Simulation summary

formula & space group & functional & result \\
\hline
AgNiSe$_3$ & #12 & DFT-r2SCAN & ⟨V$_{Bader}$⟩(Ag) 19.9 Å³; ⟨V$_{Bader}$⟩(Ni) 11.3 Å³; ⟨V$_{Bader}$⟩(Se) 23.4 Å³ \\
NiRhCuZn & F-43m & DFT-r2SCAN & cell volume per atom 12 Å^3/atom \\
La2Rh3Al9 & C2/c & DFT-r2SCAN & Fermi-level DOS projected onto La 5d orbitals (per eV per La atom) 0.72; Fermi-level DOS projected onto La 4f orbitals (per eV per La atom) 0.065; Fermi-level DOS projected onto Rh 4d orbitals (per eV per Rh atom) 0.33; Fermi-level DOS projected onto Al 3p orbitals (per eV per Al atom) 0.27 \\
AgAu$_2$La & #225 & DFT-r2SCAN & 11 component of the elastic stiffness tensor in Voigt notation 95.7 GPa; 12 component of the elastic stiffness tensor in Voigt notation 76.4 GPa; 44 component of the elastic stiffness tensor in Voigt notation 0.1 GPa \\
BaCs$_2$Np$_2$O$_7$ & #139 & DFT-r2SCAN & E$_f$ -3.0 eV per atom \\
Ni$_2$ZnZr$_2$ & #71 & DFT-r2SCAN & Im ε$_{inter}$ at ħω = 0.5 eV 61; Im ε$_{inter}$ at ħω = 0.75 eV 49; Im ε$_{inter}$ at ħω = 1 eV 41; Im ε$_{inter}$ at ħω = 1.25 eV 34; Im ε$_{inter}$ at ħω = 1.5 eV 28; Im ε$_{inter}$ at ħω = 2 eV 18 \\
MnRhSe$_4$Ti & #8 & DFT-r2SCAN & manganese site moment 4.17 μB; rhodium site moment -0.26 μB; titanium site moment -0.04 μB \\
HfMg$_2$MnO$_6$ & #146 & r2SCAN+U & minimum manganese–oxygen bond distance d$_{min}$ 1.90 Å; minimum hafnium–oxygen bond distance d$_{min}$ 2.02 Å; minimum magnesium–oxygen bond distance d$_{min}$ 2.02 Å \\